[LDA] BaMnP2S8 in P-3, trigonal, (10-10) surface plane, film thickness 10.0 Å: magnetic moment = 0.25 μB per atom
[HSEsol] Sb2ScY, slab cut parallel to the (001) plane, around 8 Å thick, {110} surface in the parent cubic setting, substitutional Bi on the outermost Sb sites: computed bandgap = 0.00 eV
[r²SCAN+D4] Ga3AlP3Sb in Amm2, neutral Sb-on-Al antisite, 32-atom cell, from the pure elements: formation enthalpy = 3.20 eV
[PBEsol] Ag2Au3 in I4/mmm, tetragonal, (110) surface plane, film thickness 8.1 Å: computed bandgap = 0.00 eV
[SevenNet-0 (machine-learned potential)] Au8PdZn6 in R-3, rhombohedral: bulk modulus B = 91 GPa
[HSE06] I6Li2Pd, isolated sheet: computed largest energy gap near the Fermi level = 1.463 eV, computed highest occupied to lowest unoccupied eigenvalue gap = 1.463 eV
[PBEsol] Co8CuNiTi2 in P-4m2, tetragonal: density ρ = 8.345 g cm⁻³, average nearest-neighbor distance ⟨d_NN⟩ = 2.413 angstrom, average distance from Cu to its 16 nearest neighbors = 2.733 angstrom, average distance from Ni to its 16 nearest neighbors = 2.713 angstrom
[PBEsol] Br6Ca2Pb, neutral vacancy on the Ca sublattice in a sheet, calculated in a cell of 27 atoms: computed largest energy gap near the Fermi level = 2.994 eV, computed highest occupied to lowest unoccupied eigenvalue gap = 0.406 eV
[r²SCAN] Hf4InGaN2 in P-6m2, (11-20) surface, 4.8 Å film: N(E) within ~0.2 eV of E_F = 0.581 states/eV per atom
[r²SCAN] AlCTi2 MAX phase: N(E) within ~0.4 eV of E_F = 0.364 states/eV per atom
[r²SCAN+SOC] InPt2Pu2 in P4/mbm, tetragonal, (100) surface plane, film thickness 3.8 Å (remark: not the ground state): N(E) within ~0.2 eV of E_F = 1.154 states/eV per atom, maximum local spin moment = 5.163 μ_B, maximum absolute local orbital moment = 1.504 μ_B
[r²SCAN+D3(BJ)-ATM] ordered NbWS3.5Te0.5 in P3m1, trigonal, neutral S-on-W antisite defect (site 2 of 2), relative to the pure elements, supercell of 36 atoms (remark: doubtful: it includes the strain energy of another functional's geometry): formation enthalpy = 4.96 eV
[HSEsol+SOC] Hf2AlB6, (10-10) film, about 9 Å thick ({11-20} on the underlying hexagonal axes), with Nb for the outermost Hf: computed bandgap = 0.00 eV
[MS0] Ni3WZn2 in P4/mmm, tetragonal, (101) surface plane, film thickness 5.1 Å (remark: doubtful: it includes the strain energy of another functional's geometry): γ_surf = 2.37 J m-2
[r²SCAN] ordered W0.25Mo0.75STe in P-6m2, hexagonal, substitutional Bi impurity at the S site (next to 3 Mo), 1 out of 16: computed highest occupied to lowest unoccupied eigenvalue gap = 0.000 eV
[MVS] Rh8In in I4/mmm: N(E) within ~0.2 eV of E_F = 1.670 states/eV per atom
[LAK] PtSe in Fm-3m, cubic: atomic volume = 18.9 Å^3/atom
[rev-vdW-DF2] 1T-S2Ti in P-3m1, trigonal, isolated sheet, 2-layer-thick film: WF = 5.98 eV
[MS1] ordered Cs1.5Rb0.5K0.5Na0.5As in P3m1, trigonal (remark: doubtful): hole effective mass (harmonic mean over directions) = 2.610 mₑ
[HISS] CeTiGe in I4/mmm: computed bandgap = 0.00 eV; vs measured: CeTiGe (tetragonal, P4/nmm): band gap = 0 eV (a metal, no gap)
[HSE06] BrHSZr, neutral S-on-Br antisite defect in a sheet, calculated in a cell of 48 atoms (remark: doubtful: the k-mesh, or the interpolation on it, may be too coarse): computed largest energy gap near the Fermi level = 2.758 eV
[BEEF-vdW] PdNi3Se6 in R3, neutral Se vacancy (site 2 of 2), 30-atom cell: N(E) within ~0.4 eV of E_F = 0.625 states/eV per atom
[r²SCAN] AlCo2Si2 in P-3m1, trigonal, substitutional Mo impurity at the Co site, dopant: Mo, 16.7%: N(E) within ~0.4 eV of E_F = 0.487 states/eV per atom
[PBEsol+DMFT] Al4CoCu2 in R-3m, rhombohedral: largest long-lived d-shell local moment in the paramagnetic state = 0.364 μ_B, max. instantaneous d moment = 1.396 μ_B
[r²SCAN+rVV10] Cu2Ru10Ir15Co9 in P31m, middle pair: N(E) within ~0.4 eV of E_F = 0.958 states/eV per atom, spin polarization ratio near the Fermi energy = -0.16 %, net spin magnetisation per cell = 18.43 μ_B, maximum local spin moment = 1.962 μ_B
[OFR2] Cu2La2O5 in C2/m, monoclinic, (100) surface plane, film thickness 6.1 Å (remark: doubtful): WF = 4.21 eV
[r²SCAN] Al6As5P in C222, orthorhombic, substitutional Si impurity at the Al site (next to 3 As and 1 P), 1 out of 12: cell length a = 5.667 angstrom, b-axis length = 16.71 angstrom, lattice constant c = 5.661 angstrom, doped-site bond distance d_avg, averaged over the 4 nearest neighbours = 2.397 angstrom, change in average atomic volume = -0.623 %
[r²SCAN] SrPtCuAs2 in P4/nmm, (100) surface, 8.7 Å film: N(E) within ~0.2 eV of E_F = 0.354 states/eV per atom
[PBEsol] CdMgZn3O5 in P1: heat of formation = -1.63 eV per atom
[PBEsol] tavorite FFeLiO4S in P-1, triclinic, neutral vacancy on the S sublattice, relative to the pure elements, supercell of 32 atoms (remark: doubtful): formation enthalpy = 4.72 eV
[HISS+SOC] AuGaZr in F-43m, cubic, (110) surface plane, film thickness 8.8 Å: E_vac − E_VBM = 4.04 eV
[HSE06] AlMn in Pm-3m, cubic: maximum local spin moment = 3.732 μ_B; vs measured: AlMn (τ, P4/mmm): ordered moment = 1.94 μB (for Mn)